First-principles data

## Ni3Sn-type InTi3, Mg_In, 1/6 substitution
GGA-PBEsol results
remark: doubtful: the average over energy may be far from the value at the Fermi level itself, and can even change the other way
density of electronic states g(E) within roughly 0.4 eV on either side of the Fermi level: 1.201 states/eV per atom

## Al2Ni [P-3m1, No. 164], Ge_Al, 1/18 substitution
DFT-LDA results
density of electronic states g(E) within roughly 0.4 eV on either side of the Fermi level: 0.409 states/eV per atom

## ZrHfCN [R3m, No. 160], Bi_Zr, 14.3% Bi-doped
GGA-PBE results
density of electronic states g(E) within roughly 0.4 eV on either side of the Fermi level: 0.237 states/eV per atom

## Si5C2Ge3 [Cm, No. 8], v_C× (site 1 of 2), 30-atom supercell
GFN1-xTB (tight binding) results
density of electronic states g(E) within roughly 0.4 eV on either side of the Fermi level: 0.191 states/eV per atom

## MoW3Si8 [Cmmm, No. 65], v_W× (site 2 of 2), 36-atom supercell
r²SCAN results
density of electronic states g(E) within roughly 0.4 eV on either side of the Fermi level: 0.107 states/eV per atom

## MgCNi3 [R-3m, No. 166], B_C, 1/7 substitution
GGA-PBE results
remark: doubtful
density of electronic states g(E) within roughly 0.4 eV on either side of the Fermi level: 0.679 states/eV per atom

## AlNb4C3 MAX phase, Si_Al, 25% Si-doped
GGA-PBEsol results
density of electronic states g(E) within roughly 0.4 eV on either side of the Fermi level: 0.340 states/eV per atom

## C54-TiSi2, Ti_Si×, 36-atom supercell
GGA-PBEsol results
density of electronic states g(E) within roughly 0.4 eV on either side of the Fermi level: 0.432 states/eV per atom

## SnGe5Si2 [P3m1, No. 156]
optB86b-vdW results
density of electronic states g(E) within roughly 0.4 eV on either side of the Fermi level: 0.093 states/eV per atom

## Au2AgSn [Fm-3m]
r²SCAN results
density of electronic states g(E) within roughly 0.4 eV on either side of the Fermi level: 0.238 states/eV per atom

## PtSeTe [P3m1, No. 156]
vdW-DF-C09 results
remark: doubtful
density of electronic states g(E) within roughly 0.4 eV on either side of the Fermi level: 0.330 states/eV per atom

## SnCdRh2 [Fm-3m, No. 225], v_Sn×, 32-atom supercell
GGA-PBEsol results
remark: doubtful
density of electronic states g(E) within roughly 0.4 eV on either side of the Fermi level: 0.353 states/eV per atom

## NiPt2TiSi4 [Pm, No. 6]
GGA-PBE results
density of electronic states g(E) within roughly 0.4 eV on either side of the Fermi level: 0.536 states/eV per atom

## anti-CdI2-type Ag2F, Na_Ag, 5.56% Na-doped
r²SCAN results
remark: doubtful: the k-mesh, or the interpolation on it, may be too coarse
density of electronic states g(E) within roughly 0.4 eV on either side of the Fermi level: 0.106 states/eV per atom

## HfZrTi2N4 [I-4m2]
GGA-PBEsol results
density of electronic states g(E) within roughly 0.4 eV on either side of the Fermi level: 0.406 states/eV per atom

## VMoS4 [P-6m2, No. 187], Mo_V×, 24-atom supercell
DFT-LDA results
density of electronic states g(E) within roughly 0.4 eV on either side of the Fermi level: 0.326 states/eV per atom
spin polarization near the Fermi level: -3.03 %
net magnetic moment of the simulation cell (spin only): 0.365 μ_B
largest on-site spin moment: 0.133 μ_B

## PdPt3Al3Ge [P1]
r²SCAN results
density of electronic states g(E) within roughly 0.4 eV on either side of the Fermi level: 0.222 states/eV per atom

## Si6C5Ge [P1, No. 1]
DFT-LDA results
density of electronic states g(E) within roughly 0.4 eV on either side of the Fermi level: 0.078 states/eV per atom

## HgTi2C2 [P4mm, No. 99], C_i×, 40-atom supercell
GGA-PBEsol results
density of electronic states g(E) within roughly 0.4 eV on either side of the Fermi level: 0.338 states/eV per atom

## CuNaAs [P63/mmc, No. 194]
revPBE results
remark: doubtful
density of electronic states g(E) within roughly 0.4 eV on either side of the Fermi level: 0.496 states/eV per atom

## NiCo2Nb [P4/mmm, No. 123], Zr_Nb, 25% Zr-doped
DFT-LDA results
density of electronic states g(E) within roughly 0.4 eV on either side of the Fermi level: 0.903 states/eV per atom
net magnetic moment of the simulation cell (spin only): 3.574 μ_B
largest on-site spin moment: 0.435 μ_B

## ZnTa4SiC2 [P-6m2, No. 187]
GGA-PBEsol results
density of electronic states g(E) within roughly 0.4 eV on either side of the Fermi level: 0.412 states/eV per atom

## Os2CsO6 [I41/amd, No. 141]
r²SCAN results
remark: doubtful: the average over energy may be far from the value at the Fermi level itself, and can even change the other way
density of electronic states g(E) within roughly 0.4 eV on either side of the Fermi level: 0.583 states/eV per atom

## NiCoAl4 [I422]
r²SCAN results
density of electronic states g(E) within roughly 0.4 eV on either side of the Fermi level: 0.443 states/eV per atom

## rhombohedral Sb, v_Sb×, 32-atom supercell
GGA-PBE results
density of electronic states g(E) within roughly 0.4 eV on either side of the Fermi level: 0.318 states/eV per atom

## Ta2ZrC3 [P-3m1, No. 164]
vdW-DF-cx results
density of electronic states g(E) within roughly 0.4 eV on either side of the Fermi level: 0.301 states/eV per atom

## Al6Cu2NiCo [P3m1, No. 156], Cd_Cu (next to 8 Al and 3 Co), 1/6 substitution
GGA-PBEsol results
density of electronic states g(E) within roughly 0.4 eV on either side of the Fermi level: 0.220 states/eV per atom

## hexagonal ReB2, S_B, 1/16 substitution
LAK results
density of electronic states g(E) within roughly 0.4 eV on either side of the Fermi level: 0.148 states/eV per atom

## Li2Mg4GaAg [P4/mmm]
PBE+D3(BJ) results
density of electronic states g(E) within roughly 0.4 eV on either side of the Fermi level: 0.250 states/eV per atom

## TaNbP2 [Cm]
optB88-vdW results
density of electronic states g(E) within roughly 0.4 eV on either side of the Fermi level: 0.235 states/eV per atom

## TaNbMoSi6 [P2]
r²SCAN results
density of electronic states g(E) within roughly 0.4 eV on either side of the Fermi level: 0.294 states/eV per atom

## Hf2ZrC3 [P2/m]
GGA-PBE results
density of electronic states g(E) within roughly 0.4 eV on either side of the Fermi level: 0.144 states/eV per atom